Computed values

monoclinic hafnium oxide [P2₁/c], silicon-scandium pair (Si_Hf–Sc_Hf), charge 0, spin 1/2, about C1 symmetry, nucleus: O with 1 Si at 1.73 Å and 1 Hf at 2.21 Å, with the most spin / r2SCAN on HSE06 geometries (remark: a lower, rearranged state exists) / e²qQ/h for ¹⁷O: 7.99 MHz / net spin within the atom's Voronoi cell: 0.497 electrons
alpha-alumina [R3̄c], zinc-hafnium pair (Zn_Al–Hf_Al), charge -1, spin 1/2, about C1 symmetry, nucleus: O with 3 Al at 1.81 to 1.94 Å and 1 Hf at 2.08 Å, 2.08 Å from the atom with the most spin / r2SCAN on HSE06 geometries / e²qQ/h for ¹⁷O: 2.12 MHz / net spin within the atom's Voronoi cell: 0.073 electrons